Computed values

1. Ga2S2Te (space group R3m): optB86b-vdW (remark: doubtful: it includes the strain energy of another functional's geometry) heat of formation -0.46 eV per atom
2. Zr2Al3 intermetallic (space group Fdd2): DFT (PBEsol) V/N 18.3 Å³ per atom
3. cesium calcium telluride (Cs2CaTe2) (space group Ibam): PET-OMAD-S (machine-learned potential) bulk modulus B_0 13 GPa
4. Cu2Hf2Si2AsP (space group P4mm): HSE06 hybrid DFT softest optical mode frequency at q = 0 (negative if unstable) 87.89 cm-1
5. lanthanum aluminum silicide (La2AlSi) (space group Amm2): TPSS (remark: doubtful: it includes the strain energy of another functional's geometry) heat of formation -0.58 eV per atom
6. wolframite-type gallium orthotantalate, (001) in-plane biaxial strain of +1.2%: evGW@r2SCAN calculated smallest direct gap 6.208 eV
7. potassium rubidium aluminum silicide (KRbAl2Si2) (space group P4mm): DFT (PBEsol) V/N 25.5 Å³ per atom
8. TaPtZn2 intermetallic (space group P4mm): HSE12 calculated E_g 0.00 eV
9. hafnium tantalum niobium germanide (Hf2TaNbGe2) (space group Immm): r2SCAN meta-GGA unit-cell parameter a 3.818 angstrom, b-axis length 3.882 angstrom, unit-cell edge length c 14.77 angstrom, density 11.78 g/cc, average nearest-neighbor distance 2.752 angstrom, mean bond length at the Hf site for 5-fold coordination 2.785 angstrom
10. strontium magnesium cobalt oxide (Sr3MgCo2O6) (space group C2): r2SCAN meta-GGA (remark: not the ground state) effective mass of electrons 0.71 mₑ
11. Hg2Cd2SeTe3 (space group P3m1): r2SCAN meta-GGA heat of formation -0.38 eV per atom
12. L10 IrV (space group P4/mmm), applied [110]–[001] shear of +1.8%: HSE06 hybrid DFT (remark: without LO-TO splitting) highest optical phonon frequency at Γ 260 cm-1